wurtzite GaN(0001) capacitor with short-circuited Pt(111) electrodes, monodomain ferroelectric 8 cation layers thick, fcc Pt constrained to its in-plane lattice, abrupt interfaces / r2SCAN+rVV10 (remark: not checked against measurements) / out-of-plane polarization change ΔP$_{z}$ from the layered hexagonal phase to the film-center structure at zero field: 134.1 μC/cm² / electric displacement field at the center of the film: 134.5 μC/cm² / out-of-plane strain ε$_{zz}$ in the middle of the film (vs. bulk at the same in-plane lattice constants): -0.1 % / mean out-of-plane polar cation–anion displacement δ$_{z}$ in the bulk crystal: 0.64 Å